Simulation summary

[DFT (LDA)] Ti2WNi intermetallic in No. 225, [001] axis strained uniaxially by +0.5%: volume = 13.9 Å³/atom
[MACE-MPA-0 (machine-learned potential)] K2Ag2ZrS4 in C222: volume = 28.0 Å³/atom
[DFT-r2SCAN] W2Al intermetallic in No. 140: volume = 15.3 Å³/atom
[r2SCAN-L] AuRhO2 (gold rhodium oxide) in No. 194: volume = 13.0 Å³/atom